{"compound": "non-crystalline In-Zn oxide of metal composition In:Zn = 1:1", "system": "O atom (bonded to 1 In and 3 Zn; 2.58 Å from the defect) at an O vacancy (charge +2; the missing O was bonded to 2 In and 2 Zn; nearest metals In at 2.4 Å, In at 2.7 Å, Zn at 2.7 Å, Zn at 2.7 Å and Zn at 2.7 Å)", "method": "r2SCAN meta-GGA", "remark": "such values missed their lab check; a learned potential made the glass", "¹⁷O quadrupolar coupling constant C_Q [MHz]": 1.69, "quadrupolar asymmetry parameter η_Q": 0.61}
{"compound": "the reaction 19/13 ZrAl3(s) + ZrCpCl3(g) → 11/13 Al4C3(s) + 32/13 ZrC(s) + 1/2 [AlCl3]2(g) + 5/2 H2(g)", "method": "r²SCAN+rVV10//rev-vdW-DF2", "remark": "this method missed its lab check, putting depositions too far uphill", "reaction energy without zero-point or thermal corrections [eV]": -2.13, "reaction Gibbs energy at 200 °C with all gaseous species at partial pressures of 1 bar [eV]": -3.59, "reaction Gibbs energy at 300 °C with all gaseous species at partial pressures of 1 bar [eV]": -3.76, "reaction Gibbs energy at 400 °C with all gaseous species at partial pressures of 1 bar [eV]": -3.94}
{"compound": "a-InGaZnO4 (cooling rate 3 K/ps)", "system": "O atom (bonded to 1 In, 1 Ga and 2 Zn; 2.96 Å from the defect) at an O vacancy holding one H (charge -1; as H on metal; the missing O was bonded to 2 Ga and 2 Zn; nearest metals Ga at 1.6 Å, Zn at 1.7 Å, Zn at 2.0 Å, Ga at 2.5 Å and Zn at 3.4 Å)", "method": "r2SCAN meta-GGA", "remark": "such values missed their lab check; a learned potential made the glass; it may ionize in a larger cell; metals trap two of the electrons, and in HSE06 such forms are almost never as stable as charge +1", "¹⁷O quadrupolar coupling constant C_Q [MHz]": 2.46, "quadrupolar asymmetry parameter η_Q": 0.35}
{"compound": "BSG (Si30B8O72, B:Si = 4:15)", "system": "reaction Si-O + NH3 → Si-NH2 + H-O of one molecule with one Si-O bond, attack on Si bonded to 4 O, cleaving one typical 1.61 Å bond to O that bridges 2 Si at 144°", "method": "r²SCAN+rVV10", "remark": "this method missed its lab check on reaction energies; the glass is a bond-switching model", "E(product) − E(empty glass) − E(free molecule) [eV]": 0.74}